Simulation summary

Calculations on the Nb(Hf) defect in Cu₂HfTe₃ (space group C2/m) with r2SCAN with HSE06 band edges yield a (+1/0) CTL above the VBM of 0.16 eV and a donor ionization energy (+1/0) of 0.39 eV.
Calculations on Al on Y's site next to Hf on Y's site in cubic Y2O3 (space group Ia-3) with PBE0 yield an E_b ((Al(Y)–Hf(Y))[+2] from Al(Y)[+1] + Hf(Y)[+1], positive = bound) of -0.02 eV, an E_b ((Al(Y)–Hf(Y))[+1] from Al(Y)[0] + Hf(Y)[+1], positive = bound) of 0.21 eV, an E_b ((Al(Y)–Hf(Y))[0] from Al(Y)[0] + Hf(Y)[0], positive = bound) of 0.36 eV and an E_b ((Al(Y)–Hf(Y))[-1] from Al(Y)[-1] + Hf(Y)[0], positive = bound) of 0.36 eV.
Calculations on F on S's site in PtP2S6 (space group C2) (site 4c at 0.24 -0.0 0.76) with r2SCAN+rVV10 with HSE06 band edges yield a (+1/0) CTL above the VBM of 0.67 eV, a donor ionization energy (+1/0) of 1.24 eV, an acceptor ionization energy (0/-1) of 1.70 eV and a (0/-1) CTL below the CBM of 0.21 eV.
Calculations on interstitial Cd in MgCdTe2 (space group R3m) (in the growth that favours it most) with r2SCAN+rVV10 with HSE06 band edges (remark: further charges may be stable) yield a formation energy in the +2 charge state with the Fermi level at the valence band maximum of -0.91 eV, a formation energy in the +1 charge state with the Fermi level at the valence band maximum of 0.65 eV and a formation energy in the 0 charge state with the Fermi level at the valence band maximum of 2.38 eV.
With DFT-r2SCAN, we obtain for the (0001) CaHgPb surface (space group P6₃/mmc) (top layer a half layer of Ca, then HgPb) a half the trace of the surface stress tensor (tensile positive) of 0.6 N/m.
With r2SCAN+rVV10, we obtain for BiCuO₂ (space group P2₁/m) an energy per unit area required to peel a layer from the bulk of 40.5 meV/Å², an energy of exfoliation of 108 meV/atom and an ionization potential (IP) of the isolated layer of 4.24 eV.
Calculations on the (001) surface of MnPdSb4 (space group P2/m) (ending in Sb over Mn) with DFT-r2SCAN yield a work function φ of 4.83 eV.
With r2SCAN with HSE06 band edges, we obtain for Cr on Cu's site in SrCu2GeS4 (space group P3221) a photoluminescence linewidth at room temperature for recombination of a conduction-band electron with the defect in charge state +1 of 0.28 eV.